Simulation summary

At the HSE06 + Boltzmann transport with a constant mean free path level, Mg$_{2}$Tl (P$\bar{6}$2m, #189) (r2SCAN structure) (remark: the same calculation in r2SCAN missed its lab check; a component's sign depends on the scattering that is assumed) shows an ordinary R$_{H}$ (B ∥ a, B → 0, 295 K) of 1.96 ×10⁻¹⁰ m³/C, a low-field ordinary R$_{H}$ (295 K, H ∥ c) of -0.943 ×10⁻¹⁰ m³/C and a direction-averaged ordinary low-field Hall coefficient R$_{H}$ at 295 K (negative for electrons) of 0.993 ×10⁻¹⁰ m³/C.

According to ωB97M-V//r2SCAN+rVV10, an inhibitor layer of butylphosphonic acid (bound by BuPO3H2 + OH* → PC4H10O3* + H2O) on amorphous SiO$_{2}$ with 4.1×10¹⁴ OH/cm² (1.45 nm² cell) (remark: r2SCAN+rVV10 missed its lab check on layers' densities and losses; one patch of a glass that a learned potential made; the reference surface relaxed to a lower form; the slab has a lower form) has a mean reaction energy of the molecules added between 0 and 0.7 per nm² of -0.95 eV, a mean reaction energy of the molecules added between 0.7 and 1.4 per nm² of -0.71 eV, a mean reaction energy of the molecules added between 1.4 and 2.1 per nm² of -0.46 eV, a mean reaction energy of the molecules added between 2.1 and 2.8 per nm² of -1.09 eV, a mean reaction energy of the molecules added between 2.8 and 3.4 per nm² of -0.76 eV and a mean reaction energy of the molecules added between 3.4 and 4.1 per nm² of 0.24 eV.

According to RPBE on rescaled rev-vdW-DF2 geometries, outward hopping of O atoms at the RhAl(110) surface with Al/Rh termination (the most weakly bound atom of an adsorbed layer of 5.3 O atoms/nm² (4 per cell), with the others left on the surface, from its most stable site up to 2.15 Å deep to that on the surface) (remark: not checked against measurements) has an overall electronic energy barrier (w/o ZPVE) of 0.09 eV.

According to r2SCAN on r2SCAN+rVV10 geometries, a free-standing (101) film of 6 cation layers cut from tetragonal (P42/nmc) ZrO2 (indexed on a 3.6 × 3.6 × 5.2 Å cell, bare, doped with 1 Sr for Zr and 1 O vacancy per 45 Å² cell, dopants in the second cation layer) (remark: the same calculation in r2SCAN+rVV10 missed its lab check; the doped film is only metastable with the dopants in the middle) has a segregation energy from the film's middle (negative if favorable) of -0.747 eV per Sr.

At the HSE06 ΔSCF level, a Ga atom (bonded to 3 N at 1.94 to 2.09 Å and 1 Ga at 2.67 Å; 1.8 Å from the defect's centre; 0.7 Å into the GaN from the interface at the Ga face (0001) of GaN) at an N vacancy (charge -1; 1.4 Å into the GaN from the interface at the Ga face (0001) of GaN) in a stack of Si$_{3}$N$_{4}$ on polar GaN surfaces (remark: atoms' shifts narrowly missed their lab check; one small model of the interface) shows a Ga 2p XPS peak shift towards higher binding energy from the mean peak position inside defect-free GaN of -0.83 eV.

According to ωB97M-V//ωB97X-D3(BJ), the gas-phase ligand exchange WO2Cl2 + SiH3N(CH3)2 → WO2(N(CH3)2)Cl + SiH3Cl (remark: not checked against measurements) has an activation enthalpy at 298 K relative to the separated reactants on the singlet surface of 8.1 kJ/mol.

At the LC-ωPBE-D3(BJ)/SMD//B3LYP-D4 level, the aqueous cleavage of the As-O bond of As(OH)2-OAs(OH)2 (a cluster model of the native oxide of a III-V compound of As) by OH⁻ (3 further explicit waters, etchant at 1 mol/L, an alternative to the lowest path found, direct path with no adduct) (remark: this method missed its lab check) shows a Gibbs energy of activation at 25 °C taken as the largest increase from the reactants or any preceding minimum of 65.7 kJ/mol.

According to r2SCAN+rVV10, an unsupported (111) nanosheet of 5 cation layers taken from the cubic P$\bar{4}$3m polymorph of HfO$_{2}$ (at +1.5% biaxial strain, bare, held to its symmetry) (remark: not checked against measurements; keeps its phase only while its symmetry is held) has a bond length averaged over cation layer 1 counting inward from the face toward which the polarization points of 2.170 Å, a bond length averaged over cation layer 2 counting inward from the face toward which the polarization points of 2.163 Å, a bond length averaged over cation layer 3 counting inward from the face toward which the polarization points of 2.168 Å, a bond length averaged over cation layer 4 counting inward from the face toward which the polarization points of 2.165 Å and a bond length averaged over cation layer 5 counting inward from the face toward which the polarization points of 2.171 Å.